DFT results

We ran optPBE-vdW on Au1 Cl1 Se1 (P-1) and found that its volume is 28.3 Å3/atom. We ran HSE06 on CoSb2-type iridium pernitride (+2.4% (010) biaxial strain, out-of-plane dimension fixed) and found that its calculated band gap is 0.96 eV. We ran HSE06+D3(BJ) on F6 N1 O2 Pt1 (Cmmm) (at a pressure of 3 GPa) (remark: doubtful) and found that its calculated band gap is 1.38 eV. We ran LDA on scandium nickel arsenide (ScNiAs) (F-43m) (with the lattice vectors of ScPdAs) and found that its frequency of the lowest Γ-point optical mode (negative values denote imaginary frequencies) is 158.3 cm-1. When hafnium platinum telluride (HfPt2Te6) (R-3) is calculated with r²SCAN+D3(BJ), the enthalpy of formation is -0.50 eV/atom. When strontium aluminum iron oxide (Sr6AlFeO2) (Fm-3m) (uniaxial strain ε = -0.5% along [111]) is calculated with BEEF-vdW, the D(E) averaged from about 0.2 eV below to about 0.2 eV above E_F is 1.000 states/eV per atom, the spin polarization ratio near the Fermi energy is -87.95 % and the largest on-site spin moment is 2.816 Bohr magnetons. When Al7 As6 Sb1 (R3m) is calculated with PET-OMAD-S+D3(BJ) (machine-learned potential), the frequency of the lowest Γ-point optical mode (negative values denote imaginary frequencies) is 34.59 cm-1, the lattice thermal conductivity at 300 K, averaged over x, y and z is 26.77 W/(m K), the κ_lat ⊥ c at 300 K is 30.32 W/(m K), the lattice thermal conductivity κ_L along c at 300 K is 19.66 W/(m K) and the isotopically pure lattice thermal conductivity κ_pure at 300 K, averaged over x, y and z is 26.89 W/(m K). When ordered YSc0.5In0.5N2 (P4/mmm) (+1.5% biaxial strain parallel to (001)) is calculated with vdW-DF3-opt1, the frequency of the lowest Γ-point optical mode (negative values denote imaginary frequencies) is -203.1 cm-1. We ran HSE06 on Ge2 Mo1 Si2 Zr1 (C2/m) and found that its D(E) averaged from about 0.2 eV below to about 0.2 eV above E_F is 0.247 states/eV per atom. We ran PBEsol on C2 Si1 Ti2 W1 (P3m1) and found that its enthalpy of formation is -0.61 eV/atom. When intermetallic TaVGa2 (Amm2) (+1.6% (001) biaxial strain, out-of-plane dimension fixed) is calculated with PBEsol, the D(E) averaged from about 0.2 eV below to about 0.2 eV above E_F is 0.384 states/eV per atom, the Fermi-surface average of v_F is 3.321 10⁵ m/s, the strain energy is 8.906 meV/atom and the avg. in-plane stress (+ = tension) is 5.702 GPa. When magnesium selenate (MgSeO4) (Pmn21) is calculated with LDA, the electron effective mass m* is 0.48 m0. When Ag2 Mg1 S4 Si1 (I-4) is calculated with PBEsol (remark: without LO-TO splitting), the highest phonon wavenumber at q = 0 (without LO–TO splitting) is 488 cm-1. We ran PBEsol on Cu2 Ga1 Ge1 La2 (P-6m2) and found that its volume is 21.5 Å3/atom. We ran LDA on Pb2CdSe3 (P-3m1) and found that its G_Hill is 25.75 GPa, its Hill Young's modulus E_H is 68.27 GPa, its elastic stiffness constant C11 is 96.88 GPa, its elastic stiffness constant C12 is 47.95 GPa and its elastic stiffness constant C13 is 52.24 GPa. When strontium manganese phosphide (SrMn2P2) (P-3m1) is calculated with PBEsol (remark: without LO-TO splitting), the highest phonon wavenumber at q = 0 (without LO–TO splitting) is 388 cm-1.